KLiRhCl6 (P312)
functional: HSE06 hybrid DFT
calculated least direct gap: 1.37 eV

La2IrPd3Sn4 (P-4m2, #115), 193Ir Mössbauer spectroscopy
functional: r2SCAN meta-GGA
isomer shift against Ir metal (Ir): -0.29 mm/s

Cs3Sr2UTe6 (C2/m, #12)
functional: HSE06 hybrid DFT
calculated least direct gap: 1.56 eV

Ca3Co2Ge4 (C2/m)
functional: r2SCAN meta-GGA
resistivity times mean free path along worst axis: 50.5 ×10⁻¹⁶ Ω m²

Ba3SrSn2 (Ibam, #72)
functional: r2SCAN meta-GGA
bulk modulus: 20 GPa

C28H36N2 (P-1, #2)
functional: r2SCAN+rVV10
field gradient Vzz (N): -7.81 ×10²¹ V/m²
field gradient's asymmetry (N): 0.02
quadrupole coupling size (N): 3.86 MHz
highest NQR line (N): 2.91 MHz

Hf3CuAl3Ge2 (P-62m, #189)
functional: r2SCAN meta-GGA
colour CIELAB (L*): 78
colour CIELAB (a*): 0.00
colour CIELAB (b*): 0.00
colour CIELAB (C*): 0.00

Ac2GeI2 (P-3m1, #164)
functional: r2SCAN+rVV10
field gradient Vzz (Ac): 2.72 ×10²¹ V/m²
field gradient's asymmetry (Ac): 0.00
field gradient Vzz (Ge): 0.56 ×10²¹ V/m²
field gradient's asymmetry (Ge): 0.00
quadrupole coupling size (Ge): 2.63 MHz
highest NQR line (Ge): 0.439 MHz

LaPt2Zn (Pmmn, #59)
functional: r2SCAN meta-GGA
states at the Fermi level: 0.35 per eV per atom

Cs2PoO3 (P321, #150)
functional: r2SCAN+rVV10
electrons per atom (filled shells, Cs 5p): 5.9
band centre from the valence band top (filled shells, Cs 5p): -6.66 eV
electrons per atom (filled shells, Po 6p): 2.1
band centre from the valence band top (filled shells, Po 6p): -2.99 eV
electrons per atom (filled shells, O 2p): 5.1
band centre from the valence band top (filled shells, O 2p): -1.14 eV

BaCaAu2P2 (P-3m1, #164)
functional: r2SCAN meta-GGA
states at the Fermi level per eV per atom of its element (Ba 5d): 0.24
states at the Fermi level per eV per atom of its element (Ca 3d): 0.025
states at the Fermi level per eV per atom of its element (Au 5d): 0.018
states at the Fermi level per eV per atom of its element (P 3p): 0.047

Ba2Ga2Al3 (C2/m, #12)
functional: r2SCAN meta-GGA
unscreened plasma energy of free electrons: 3.11 eV
least unscreened plasma energy over polarisations: 1.97 eV
lowest plasmon: 10.75 eV
sunlight absorbed by an opaque piece: 49 %
daylight through a 10 nm film: 24 %
width of hyperbolic range: 0.00 eV

BaNi2Sb2 (I4/mmm, #139)
functional: r2SCAN meta-GGA
interband ε2 (0.5 eV): 21
interband ε2 (0.75 eV): 25
interband ε2 (1 eV): 30
interband ε2 (1.25 eV): 24
interband ε2 (1.5 eV): 12
interband ε2 (2 eV): 8.8

LiY2AgS4 (P2/m, #10)
functional: r2SCAN shifted to the HSE06 gap
onset of direct absorption at 1 per μm: 3.29 eV
calculated onset above band gap: 0.62 eV
onset of direct absorption at 10 per μm: 3.66 eV
direct absorption at 589 nm: 0.00 per μm
efficiency of an ideal solar cell 0.5 μm thick by direct absorption: 1.9 %

Ba3Al2UO8 (P-3m1, #164)
functional: r2SCAN+U
mean electron mass: 38.00 m_e

YNi2B2 (C2/c)
functional: r2SCAN meta-GGA
field gradient Vzz (B): 0.84 ×10²¹ V/m²
field gradient's asymmetry (B): 0.56
quadrupole coupling size (B): 0.821 MHz
highest NQR line (B): 0.431 MHz